DFT results

Within rev-vdW-DF2, an ordered monolayer of the thiol C18H38S (R-SH → RS* + ½ H2, R = octadecyl) on bare CoSi2(111), ending in a Si-Co-Si trilayer (4.1 molecules per nm², 2 per cell) is found to have a number of gauche torsions along the tails, N_g of 0 per cell, a mean molecule–substrate bond count of 2 per molecule, a mean bond length between adsorbate S and surface Si of 2.23 angstrom and a mean bond length between adsorbate S and surface Co of 2.31 angstrom.